Computed values

According to r2SCAN meta-GGA, an O atom (bonded to 2 Ga and 1 Zn; 2.76 Å from the defect) at interstitial H (charge -1; as a hydroxyl; nearest metals Ga at 2.3 Å, Ga at 2.4 Å, Ga at 3.0 Å, Ga at 3.0 Å and Ga at 3.1 Å) in low-density non-crystalline InGaZnO4 (mass density 5.53 g/cm³) (remark: not checked against measurements; a learned potential made the glass; metals trap two of the electrons, and in HSE06 such forms are almost never as stable as charge +1; includes a lasting rearrangement of the glass; without the cell's charged background, about 0.2 eV higher per unit of positive charge; with the core hole its sign may differ) has an initial-state O 1s core-level binding energy shift relative to the O average in the defect-free film of -0.07 eV and an initial-state contribution to the O 1s binding energy shift, referenced to the same atom with no defect present of 0.29 eV.